Calculated properties

cubic Na$_{4}$Mn$_{3}$ZnF$_{12}$ (Im$\bar{3}$m, No. 229) by r²SCAN → largest spin moment on one atom 4.600 μB
SrV2MoO8 (C2/m), -2.25% biaxial strain in the (010) plane, other dimensions held by r²SCAN → largest spin moment on one atom 1.358 μB, energy relative to the unstrained cell 9.305 meV/atom, mean in-plane stress, positive in tension -4.237 GPa
HfVS2Se2 (P-3m1, No. 164), on the lattice of HfTaS2Se2 by HSE06 → largest spin moment on one atom 1.386 μB
hexagonal Mn$_{4}$SnSb$_{3}$ (P$\bar{6}$m2, No. 187), moments aligned ↑↑↓ by PBEsol → largest spin moment on one atom 2.696 μB, density of states within about 0.4 eV of the Fermi level 0.868 states/eV per atom, spin polarisation near the Fermi level -1.62 %
FeZnPb2O6 (R3) by HSE06 → largest spin moment on one atom 4.146 μB
trigonal RbFeO$_{6}$I (P312, No. 149), 10 GPa by HSE06 → largest spin moment on one atom 1.902 μB
BaSrCrNbO6 (F-43m), spins ferromagnetic by WC → largest spin moment on one atom 2.879 μB
CrO (P42/mmc), -2.4% biaxial strain in the (001) plane by WC → largest spin moment on one atom 2.888 μB
orthorhombic HfZrMoTiO$_{8}$ (P222, No. 16), uniaxial [010] strain of +1.6%, laterally clamped by HSE06 → largest spin moment on one atom 1.227 μB, energy relative to the unstrained cell 2.945 meV/atom, uniaxial stress, positive in tension 5.475 GPa
trigonal RaMnTeO$_{6}$ (P312, No. 149), 6 GPa by BEEF-vdW → largest spin moment on one atom 2.724 μB
tetragonal MnBeSe$_{2}$ (P$\bar{4}$m2, No. 115), FM configuration by PBEsol → largest spin moment on one atom 4.244 μB
Cd2Mn2SSe3 (P1) by PBEsol+SOC → largest spin moment on one atom 4.214 μB, largest orbital moment on one atom, in size 0.011 μB
rhombohedral vanadium(III) chloride (R$\bar{3}$, No. 148) by HSE06 → largest spin moment on one atom 1.885 μB
rhombohedral NiGeO$_{3}$ (R$\bar{3}$, No. 148), ordered R$\bar{3}$ structure with 25% unlike-atom pairs by PBEsol → largest spin moment on one atom 1.568 μB
tetragonal CrPd$_{5}$Te (P4/mmm, No. 123), 16 GPa by HSE06 → largest spin moment on one atom 3.759 μB
Gd2Pd3Pb2 (Pbam) by PBE+U → largest spin moment on one atom 6.940 μB
chromium diselenide, two-dimensional crystal by HSE06 (remark: not the ground state) → largest spin moment on one atom 2.947 μB
trigonal PbMn$_{2}$SeTe$_{2}$ (P3m1, No. 156) by HSE06 (remark: not the ground state) → largest spin moment on one atom 4.555 μB
ZrVSnS6 (P3m1) by LDA → largest spin moment on one atom 1.200 μB
cubic Ba$_{2}$UMnS$_{6}$ (Fm$\bar{3}$m, No. 225) by AM05 → largest spin moment on one atom 3.753 μB
tetragonal Cu$_{3}$GeO$_{4}$ (I$\bar{4}$2m, No. 121) by HSEsol → largest spin moment on one atom 0.612 μB
monoclinic Sr$_{2}$CoN$_{2}$O$_{8}$ (C2/m, No. 12) by PBEsol → largest spin moment on one atom 0.926 μB
monoclinic LuCoGaO$_{4}$ (Cm, No. 8), 6 GPa by r²SCAN → largest spin moment on one atom 2.493 μB
monoclinic iron(II) pyrophosphate (P2$_{1}$/c, No. 14) by PBEsol+U → largest spin moment on one atom 3.721 μB